Compound, Symmetry, System, Method, Remark, Energy of substitution [eV]
Ta2Nb4As3P3, "Cm, monoclinic", "tungsten substitutional on niobium (site 1 of 4), 1 of 12 replaced", mBEEF, doubtful: it includes the strain energy of another functional's geometry, 1.38
Rb2CdSnCl6, "R-3, rhombohedral", "barium substitutional on rubidium, 1 of 8 replaced", DFT (PBEsol), doubtful, -0.91
Al8PAs5Sb2, "Cm, monoclinic", "zinc substitutional on aluminum (site 3 of 8), 1 of 24 replaced", DFT (r2SCAN), doubtful, 1.10
Sc6WSb2, "P31m, trigonal", "zirconium substitutional on scandium (11-fold site), 1 of 18 replaced", PET-OMat-S+D3(BJ) (machine-learned potential), -, 0.29
Na4CoO4, "P-1, triclinic", "nitrogen substitutional on oxygen (site 4 of 4), 1 of 16 replaced", DFT (r2SCAN), not the ground state; doubtful: two programs disagree under PBEsol, 4.30
HfPd3Te7Se, P3m1, "Pb substituting for Pd (site 3 of 3), 1 in 9", MACE-MPA-0 (machine-learned potential), doubtful: it includes the strain energy of another functional's geometry, 1.00
r-TiAl2, -, "silver substitutional on titanium, 1 of 8 replaced", hybrid DFT (HSE06), -, 1.80
BaSn2Ge2, I4/mmm, "Ca substituting for Ba, 1 in 5", DFT (PBEsol), doubtful, 0.99
Ta5Mo, "P-3m1, trigonal", "vanadium substitutional on molybdenum, 1 of 6 replaced", MACE-MPA-0 (machine-learned potential), -, 0.54
Si2GeSn, "Ama2, orthorhombic", "carbon substitutional on germanium, 1 of 8 replaced", DFT (r2SCAN), -, 2.02
La2Ir3CuAl4, "C222, orthorhombic", "zinc substitutional on aluminum (site 2 of 3), 1 of 12 replaced", DFT (PBEsol), -, 0.87
FeSi, "Pm-3m, cubic", "arsenic substitutional on silicon, 1 of 16 replaced", PET-MAD-S 1.6 (machine-learned potential), -, 2.23